Calculated properties

Formula  Space group  System  Theory  Density of states within about 0.4 eV of the Fermi level [states/eV per atom]
luzonite (Cu3AsS4)  -  Te_{Cu} (site 1 of 2), 1/12 substitution  r2SCAN+rVV10  0.347
molybdenum hemicarbide (Mo2C)  #162  Ag_{Mo}, 1/18 substitution  HSE  0.425
Zr4CoGa  P4/mcc  -  LDA  1.287
MgCu2Zn10  #2  -  GGA-PBEsol  0.278
Mo10Si5P  #5  Va_{Si}⁰ (next to 8 Mo and 2 P), supercell of 32 atoms  GGA-PBEsol  0.684
Sc3ZnAl2  #123  Li_{Zn}, 1/4 substitution  GGA-PBEsol  0.617
Sr3ScIn12  #123  In_{Sr}⁰ (site 1 of 2), supercell of 32 atoms  r²SCAN  0.475
Sc3HfAl8  P3m1  neutral C interstitial, 36-atom cell  r2SCAN+SOC  0.443